Simulation summary

LiZrSe2 (P-3m1) was studied in r2SCAN meta-GGA, where its product of resistivity and electron mean free path along the least favourable axis equals 92.2 ×10⁻¹⁶ Ω m².